Fe3AlH (Pm-3m, no. 221) was studied in r2SCAN, where its enthalpy of formation equals -0.12 eV atom⁻¹.
ordered ZnSn0.5Ge0.5P2 (I-4, no. 82) was studied in Boltzmann equation in r2SCAN, where its coherence fraction κ_C/(κ_P + κ_C) at 300 K from r2SCAN BTE calculations equals 0.24 %, its ratio of largest to smallest principal lattice thermal conductivity at 300 K from the phonon Boltzmann equation at the r²SCAN level equals 1.02, its lowest directional κ_L at 300 K (r2SCAN, phonon BTE) equals 31.99 W m-1 K-1, its mean relative phonon linewidth at 300 K (r2SCAN) equals 0.6 % and its directionally averaged lattice contribution to the thermal conductivity at 300 K (DFT, r2SCAN) equals 32.48 W m-1 K-1.